At the LAK on r2SCAN geometries level, an O atom (bonded to 3 Ga and 1 Zn; 2.95 Å from the defect) at an O vacancy (charge 0; the missing O was bonded to 2 Ga; nearest metals Ga at 1.7 Å, Ga at 1.7 Å, Zn at 2.7 Å, Ga at 2.9 Å and Zn at 3.1 Å) in amorphous In-Ga-Zn oxide (In:Ga:Zn = 1:4:1) (remark: such values missed their lab check; a learned potential made the glass; the sign means little, as η is near 1) shows a C_Q(¹⁷O) of 1.61 MHz. According to DFT-r2SCAN, an O atom (bonded to 3 In and 1 Ga; 3.65 Å from the defect) at an O vacancy (charge 0; the missing O was bonded to 3 In and 1 Ga; nearest metals In at 1.9 Å, In at 2.1 Å, In at 2.4 Å, Ga at 2.4 Å and Ga at 3.7 Å) in amorphous In-Ga-Zn oxide (In:Ga:Zn = 3:2:1) (remark: such values missed their lab check; a learned potential made the glass; it may ionize in a larger cell) has a C_Q(¹⁷O) of 5.42 MHz and a quadrupole asymmetry parameter η of 0.39. At the DFT-r2SCAN level, an O atom (bonded to 1 In and 2 Ga; 2.86 Å from the defect) at interstitial H (charge -1; as a hydroxyl; nearest metals Zn at 2.4 Å, In at 2.5 Å, In at 2.5 Å, Ga at 2.7 Å and Ga at 2.7 Å) in amorphous In-Ga-Zn-O (In:Ga:Zn = 2:3:1) (remark: such values missed their lab check; a learned potential made the glass; metals trap two of the electrons, and in HSE06 such forms are almost never as stable as charge +1) shows a C_Q(¹⁷O) of 5.43 MHz and a quadrupole asymmetry parameter η of 0.10. At the LAK on r2SCAN geometries level, an O atom (bonded to 1 Ga and 2 Zn; 2.68 Å from the defect) at interstitial H (charge -1; as H on metal; nearest metals Zn at 1.6 Å, Zn at 1.8 Å, Ga at 2.8 Å, Zn at 2.9 Å and Zn at 2.9 Å) in amorphous Ga-Zn oxide (Ga:Zn = 1:1) (remark: such values missed their lab check; a learned potential made the glass; usually not the lowest form at this charge) shows a C_Q(¹⁷O) of 3.07 MHz. According to LAK on r2SCAN geometries, an O atom (bonded to 3 Ga at 1.87 to 1.91 Å) in amorphous Ga-Zn oxide (Ga:Zn = 5:1) (defect-free, quenched sample 3) (remark: such values missed their lab check; a learned potential made the glass; the sign means little, as η is near 1) has a C_Q(¹⁷O) of 3.47 MHz. At the DFT-r2SCAN level, an O atom (bonded to 2 Ga and 1 Zn; 3.22 Å from the defect) at an O vacancy holding one H (charge +1; as H on metal; the missing O was bonded to 2 Ga and 1 Zn; nearest metals Ga at 1.8 Å, Zn at 2.1 Å, Ga at 2.7 Å, Ga at 3.6 Å and Ga at 3.6 Å) in a-Ga-Zn-O (cation ratio Ga:Zn = 2:1) (remark: such values missed their lab check; a learned potential made the glass) shows a C_Q(¹⁷O) of 4.22 MHz and a quadrupole asymmetry parameter η of 0.71. At the DFT-r2SCAN level, an O atom (bonded to 2 In and 1 Ga; 3.83 Å from the defect) at an O vacancy (charge +2; the missing O was bonded to 1 In and 2 Ga; nearest metals Ga at 2.0 Å, Ga at 2.3 Å, In at 2.5 Å, Ga at 2.9 Å and Ga at 3.1 Å) in a-In-Ga-O (cation ratio In:Ga = 1:2) (remark: such values missed their lab check; a learned potential made the glass) shows a C_Q(¹⁷O) of 4.57 MHz and a quadrupole asymmetry parameter η of 0.17. At the HSE06 on r2SCAN geometries level, an O atom (bonded to 2 In and 2 Zn; 3.57 Å from the defect) at interstitial H (charge -1; as a hydroxyl; nearest metals In at 2.6 Å, In at 2.8 Å, In at 2.8 Å, In at 2.8 Å and In at 3.2 Å) in a-In-Zn-O (cation ratio In:Zn = 2:1) (remark: such values missed their lab check; a learned potential made the glass; it may ionize in a larger cell; metals trap two of the electrons, and in HSE06 such forms are almost never as stable as charge +1; includes a lasting rearrangement of the glass) shows a C_Q(¹⁷O) of -2.80 MHz. At the HSE06 on r2SCAN geometries level, an O atom (bonded to 2 In and 1 Ga; 2.84 Å from the defect) at interstitial H (charge -1; as a hydroxyl; nearest metals Ga at 2.5 Å, In at 2.6 Å, In at 2.7 Å, Ga at 2.8 Å and In at 3.5 Å) in amorphous In-Ga oxide (In:Ga = 2:1) (remark: such values missed their lab check; a learned potential made the glass; it may ionize in a larger cell; metals trap two of the electrons, and in HSE06 such forms are almost never as stable as charge +1) shows a C_Q(¹⁷O) of 5.22 MHz. At the LAK on r2SCAN geometries level, an O atom (bonded to 3 Ga; 2.73 Å from the defect) at an O vacancy (charge +2; the missing O was bonded to 4 Ga; nearest metals Ga at 2.1 Å, Ga at 2.3 Å, Ga at 2.4 Å, Ga at 2.7 Å and Ga at 3.1 Å) in a-In-Ga-O (cation ratio In:Ga = 1:5) (remark: such values missed their lab check; a learned potential made the glass; includes a lasting rearrangement of the glass) shows a C_Q(¹⁷O) of 6.46 MHz. At the HSE06 on r2SCAN geometries level, an O atom (bonded to 4 Zn; 3.09 Å from the defect) at an O vacancy with one H 4.0 Å away (charge +1; as H on metal; the missing O was bonded to 1 In and 2 Zn; the metals nearest to the vacant site are Zn at 1.8 Å, In at 2.2 Å, Zn at 2.3 Å, In at 2.8 Å and Ga at 3.1 Å) in amorphous phase of InGaZnO4 (270 K/ps quench) (remark: such values missed their lab check; a learned potential made the glass; includes a lasting rearrangement of the glass) shows a C_Q(¹⁷O) of 4.21 MHz. According to DFT-r2SCAN, an O atom (bonded to 1 In and 3 Zn; 3.66 Å from the defect) at interstitial H (charge -1; as a hydroxyl; nearest metals Zn at 2.5 Å, Ga at 2.7 Å, Zn at 2.7 Å, In at 2.9 Å and In at 2.9 Å) in amorphous In-Ga-Zn oxide (In:Ga:Zn = 2:1:3) (remark: such values missed their lab check; a learned potential made the glass; it may ionize in a larger cell; metals trap two of the electrons, and in HSE06 such forms are almost never as stable as charge +1; includes a lasting rearrangement of the glass) has a C_Q(¹⁷O) of -2.85 MHz and a quadrupole asymmetry parameter η of 0.69. At the r2SCAN with semicore states level, an O atom (bonded to 2 In and 2 Ga at 1.88 to 2.38 Å) in a-In-Ga-O (cation ratio In:Ga = 3:1) (undefected host, quenched structure no. 7) (remark: such values missed their lab check; a learned potential made the glass) shows a C_Q(¹⁷O) of 1.77 MHz. At the DFT-r2SCAN level, an O atom (bonded to 3 Ga; 3.42 Å from the defect) at an O vacancy holding two H (charge +2; as one H on metal and a hydroxyl; the missing O was bonded to 3 Ga; nearest metals Ga at 1.9 Å, Ga at 2.3 Å, Ga at 2.5 Å, Ga at 2.7 Å and Ga at 2.9 Å) in Ga2O3 (amorphous) (remark: such values missed their lab check; a learned potential made the glass) shows a C_Q(¹⁷O) of 6.45 MHz and a quadrupole asymmetry parameter η of 0.36. At the HSE06 on r2SCAN geometries level, an O atom (bonded to 4 In; 2.72 Å from the defect) at interstitial H (charge -1; as H on metal; nearest metals In at 2.1 Å, In at 2.2 Å, In at 2.4 Å, In at 2.5 Å and In at 3.2 Å) in In2O3 (amorphous) (remark: such values missed their lab check; a learned potential made the glass; usually not the lowest form at this charge; includes a lasting rearrangement of the glass) shows a C_Q(¹⁷O) of 2.09 MHz. According to LAK on r2SCAN geometries, an O atom (bonded to 3 In at 2.07 to 2.10 Å) in amorphous In-Ga-Zn oxide (In:Ga:Zn = 3:1:1) (defect-free, quenched sample 5) (remark: such values missed their lab check; a learned potential made the glass) has a C_Q(¹⁷O) of 3.54 MHz. According to LAK on r2SCAN geometries, an O atom (bonded to 4 Zn at 1.94 to 2.03 Å) in a-Ga-Zn-O (cation ratio Ga:Zn = 1:5) (undefected host, quenched structure no. 3) (remark: such values missed their lab check; a learned potential made the glass) has a C_Q(¹⁷O) of 1.79 MHz. At the DFT-r2SCAN level, an O atom (bonded to 2 In, 1 Ga and 1 Zn; 3.46 Å from the defect) at an O vacancy (charge +2; the missing O was bonded to 2 In and 1 Ga; nearest metals In at 2.3 Å, Ga at 2.6 Å, In at 2.8 Å, Zn at 3.0 Å and In at 3.8 Å) in amorphous In-Ga-Zn-O (In:Ga:Zn = 4:1:1) (remark: such values missed their lab check; a learned potential made the glass) shows a C_Q(¹⁷O) of 2.03 MHz and a quadrupole asymmetry parameter η of 0.60. According to DFT-r2SCAN, an O atom (bonded to 2 In and 2 Zn; 2.85 Å from the defect) at interstitial H (charge -1; as H on metal; nearest metals In at 1.9 Å, Zn at 2.0 Å, In at 2.2 Å, In at 3.2 Å and In at 3.2 Å) in a-In-Zn-O (cation ratio In:Zn = 1:2) (remark: such values missed their lab check; a learned potential made the glass; usually not the lowest form at this charge) has a C_Q(¹⁷O) of -2.47 MHz and a quadrupole asymmetry parameter η of 0.28. At the LAK on r2SCAN geometries level, an O atom (bonded to 1 In and 2 Ga; to 2 Ga without the defect; 3.12 Å from the defect) at an O vacancy (charge +2; the missing O was bonded to 1 In and 2 Zn; nearest metals Zn at 2.0 Å, In at 2.0 Å, Zn at 2.1 Å, Ga at 3.5 Å and In at 3.7 Å) in amorphous In-Ga-Zn oxide (In:Ga:Zn = 1:2:1) (remark: such values missed their lab check; a learned potential made the glass; includes a lasting rearrangement of the glass) shows a C_Q(¹⁷O) of 4.35 MHz. According to r2SCAN with semicore states, an O atom (bonded to 2 In and 1 Ga at 1.83 to 2.15 Å) in a-In-Ga-O (cation ratio In:Ga = 1:1) (undefected host, quenched structure no. 8) (remark: such values missed their lab check; a learned potential made the glass) has a C_Q(¹⁷O) of 4.15 MHz.